compound & symmetry & method & result \\
\hline
monoclinic Ba4CaIr3O12 & C2/m, no. 12 & r2SCAN meta-GGA & mean Bader charge (Ba) 1.63 e; mean Bader charge (Ca) 1.56 e; mean Bader charge (Ir) 1.82 e; mean Bader charge (O) -1.13 e \\
monoclinic Na4EuGe2S6 & C2, no. 5 & r2SCAN meta-GGA & volume 22.8 Å³/atom \\
monoclinic Au6Zn2Ga & C2/m, no. 12 & r2SCAN meta-GGA & calculated band gap with spin-orbit coupling 0.00 eV \\
orthorhombic V6Mo5Ni & Immm, no. 71 & r2SCAN meta-GGA & colour CIELAB (L*) 83; colour CIELAB (a*) 2; colour CIELAB (b*) 3; colour CIELAB (C*) 4 \\
tetragonal Hf4NiGe & I422, no. 97 & r2SCAN meta-GGA & permittivity at 633 nm (ε1) -6.3; permittivity at 633 nm (ε2) 15 \\
cubic Pu3Br3Cl4 & I-43d, no. 220 & r²SCAN+U & states at the Fermi level per eV per atom of its element (Pu 6d) 0.038; states at the Fermi level per eV per atom of its element (Pu 5f) 3.91; states at the Fermi level per eV per atom of its element (Br 4p) 0.029; states at the Fermi level per eV per atom of its element (Cl 3p) 0.029 \\
CuInHfSe4 & Imma & r2SCAN meta-GGA & hole mass (along a) 0.29 m_e; hole mass (along c) 0.80 m_e; hole mass (along b) 1.4 m_e \\
trigonal CrUMoO6 & P-31c, no. 163 & HSE06 hybrid DFT & sizes of the largest moments within atomic spheres (Cr) 2.46 μB; sizes of the largest moments within atomic spheres (Mo) 1.74 μB; sizes of the largest moments within atomic spheres (U) 0.27 μB \\